formula & space group & theory & theoretical density [g/cm3] & energy above the lowest-energy combination of other phases [meV per atom] & cohesion energy [eV/atom] & electronic density of states at the Fermi level N(E_F) [per eV per atom] \\
\hline
Ca2Zr3Ta4C8 & P-3m1 & r²SCAN & 8.51 & 49 & 7.38 & 0.25 \\
Y2Pd5Si2 & P4/mmm & r²SCAN & 8.25 & 75 & 5.13 & 0.51 \\